Simulation summary

Compound, Space group, Functional, Remark, Maximum zone-center phonon frequency (no LO-TO splitting) [1/cm]
TiIrGeSi, #99, PBEsol, without LO-TO splitting, 371
Nb₂InB₂, #65, PBEsol, without LO-TO splitting, 959
Y₃Co₂Ga, #123, SevenNet-l3i5 (machine-learned potential), without LO-TO splitting, 189
Cr2Ta2C3, C2/m, r2SCAN, without LO-TO splitting, 764
Cd4ZnSTe4, R3m, r2SCAN, without LO-TO splitting, 270
V2CO, R3m, PBEsol, without LO-TO splitting, 719
ZrV₂C₂, #166, PBEsol, without LO-TO splitting, 617
Lu3AgGa2, P4/mmm, PET-OMat-S (machine-learned potential), doubtful: it relaxed to a cell whose proportions differ from the given one's by over 8%; without LO-TO splitting, 152